compound; symmetry; system; functional; single-atom spring constant k_max along the stiffest direction with all other atoms clamped [eV/Å²]; on-site force constant along the intermediate principal axis (all other atoms fixed) [eV/Å²]; minimum principal value of the onsite force-constant tensor Φii (all other atoms clamped) [eV/Å²]
orthorhombic HfO2 (hafnium oxide); Pca21; Ta–N complex (TaHf–NO), charge 0, at a 4-fold site of O, C1 symmetry, atom: the defect's N, with 1 Ta, 3 Hf and 4 O as neighbours; DFT-r2SCAN; 26.3; 20.2; 14.5
AlN (aluminum nitride); -; C on the Al site (CAl), charge 0, Cs symmetry, atom: the defect's C, with 3 N as neighbours; DFT-r2SCAN; 31.5; 30.4; 3.00
4H-silicon carbide; -; Si–Mg complex (SiC–MgSi), 4H polytype, charge -1, C3v symmetry, atom: the defect's Mg, with 4 C and 4 Si as neighbours; DFT-r2SCAN; 17.8; 17.7; 13.0